Computed values

| Compound | Space group | System | Theory | Result |
|---|---|---|---|---|
| TaOI2 | C2/m | - | r2SCAN with independent particles and HSE06's gap | polarization anisotropy of the absorption onset 0.23 eV |
| LiZnAs | P63mc | gap: HSE06, wavelength: 1550, thickness: 500 | r2SCAN with independent particles and HSE06's gap | polarization anisotropy of the absorption onset 0.29 eV; abs. coeff. (1550 nm) 0.00 per μm; theoretical maximum solar cell efficiency for a film 500 nm thick 29.9 %; ion-clamped dielectric constant within the independent-particle approximation (IPA) 10.95 |
| KBaAs | F-43m | gap: HSE06, wavelength: 589, thickness: 500 | r2SCAN+rVV10 with independent particles and HSE06's gap | polarization anisotropy of the absorption onset 0.00 eV; abs. coeff. (589 nm) 1.84 per μm; theoretical maximum solar cell efficiency for a film 500 nm thick 16.3 %; ion-clamped dielectric constant within the independent-particle approximation (IPA) 5.85 |
| NaB2AsO6 | R-3 | gap: HSE06, wavelength: 589, thickness: 500 | r2SCAN with independent particles and HSE06's gap | polarization anisotropy of the absorption onset 0.62 eV; abs. coeff. (589 nm) 0.00 per μm; ion-clamped dielectric constant within the independent-particle approximation (IPA) 2.92; Abbe no. 59.2 |
| BaGe2S5 | Fd-3m | - | r2SCAN+rVV10 with independent particles and HSE06's gap | polarization anisotropy of the absorption onset 0.00 eV; abs. coeff. (589 nm) 0.00 per μm |
| Ba2ZnO2Br2 | C2/m | gap: HSE06, wavelength: 589, thickness: 500 | r2SCAN+rVV10 with independent particles and HSE06's gap | polarization anisotropy of the absorption onset 0.46 eV; abs. coeff. (589 nm) 0.00 per μm; ion-clamped dielectric constant within the independent-particle approximation (IPA) 3.55; Abbe no. 35.0 |
| KGa5Sn8O16 | I-4 | gap: G0W0, wavelength: 589, thickness: 500 | r2SCAN with independent particles and G0W0's gap | polarization anisotropy of the absorption onset 0.17 eV; abs. coeff. (589 nm) 0.00 per μm; ion-clamped dielectric constant within the independent-particle approximation (IPA) 3.27; Abbe no. 22.4 |
| Al3AsS3 | Pmm2 | gap: HSE06, wavelength: 589, thickness: 500 | r2SCAN with independent particles and HSE06's gap | polarization anisotropy of the absorption onset 0.91 eV; abs. coeff. (589 nm) 0.00 per μm; theoretical maximum solar cell efficiency for a film 500 nm thick 1.5 %; ion-clamped dielectric constant within the independent-particle approximation (IPA) 5.25; Abbe no. 18.2 |
| Sr(HF)2(HF2)F | P1 | gap: G0W0, wavelength: 150, thickness: 500 | r2SCAN with independent particles and G0W0's gap | polarization anisotropy of the absorption onset 0.41 eV; abs. coeff. (150 nm) 0.00 per μm; ion-clamped dielectric constant within the independent-particle approximation (IPA) 1.77; Abbe no. 177.4 |
| Ca3AsCl3 | Pm-3m | gap: G0W0, wavelength: 589, thickness: 500 | r2SCAN with independent particles and G0W0's gap | polarization anisotropy of the absorption onset 0.00 eV; abs. coeff. (589 nm) 0.00 per μm; ion-clamped dielectric constant within the independent-particle approximation (IPA) 3.64; Abbe no. 20.1 |
| Cs2Sn3S6 | C2/m | gap: HSE06, wavelength: 490, thickness: 500 | r2SCAN with independent particles and HSE06's gap | polarization anisotropy of the absorption onset 0.08 eV; abs. coeff. (490 nm) 0.00 per μm; theoretical maximum solar cell efficiency for a film 500 nm thick 20.2 %; ion-clamped dielectric constant within the independent-particle approximation (IPA) 6.76 |
| NaAs | P21/c | gap: G0W0, wavelength: 589, thickness: 100 | r2SCAN with independent particles and G0W0's gap | polarization anisotropy of the absorption onset 0.31 eV; abs. coeff. (589 nm) 11.80 per μm; theoretical maximum solar cell efficiency for a film 100 nm thick 22.6 %; ion-clamped dielectric constant within the independent-particle approximation (IPA) 8.25 |
| KP2N3F2 | Pnc2 | gap: HSE06, wavelength: 589, thickness: 500 | r2SCAN with independent particles and HSE06's gap | polarization anisotropy of the absorption onset 1.27 eV; abs. coeff. (589 nm) 0.00 per μm; ion-clamped dielectric constant within the independent-particle approximation (IPA) 2.87; Abbe no. 55.7 |
| NaBa3SnSb | Pmn21 | gap: G0W0, wavelength: 1064, thickness: 500 | r2SCAN+rVV10 with independent particles and G0W0's gap | polarization anisotropy of the absorption onset 0.65 eV; abs. coeff. (1064 nm) 2.65 per μm; theoretical maximum solar cell efficiency for a film 500 nm thick 19.8 %; ion-clamped dielectric constant within the independent-particle approximation (IPA) 11.75 |
| Si4OCl4 | Pm | - | r2SCAN+D4 with independent particles and HSE06's gap | polarization anisotropy of the absorption onset 2.25 eV |
| Tc4O11F6 | P-1 | gap: G0W0, wavelength: 589, thickness: 500 | r2SCAN+rVV10 with independent particles and G0W0's gap | polarization anisotropy of the absorption onset 0.19 eV; abs. coeff. (589 nm) 0.00 per μm; theoretical maximum solar cell efficiency for a film 500 nm thick 0.4 %; ion-clamped dielectric constant within the independent-particle approximation (IPA) 4.83; Abbe no. 15.9 |